Computed values

At the r2SCAN-D4//ωB97X-D3(BJ) level, the ionizing electron–ZrF₂(OH)₂ collision in the gas phase that yields the ZrF₂(OH) cation, a neutral OH fragment and 2 free electrons (remark: not checked against measurements) shows a thermochemical threshold energy at 0 K of 12.65 eV.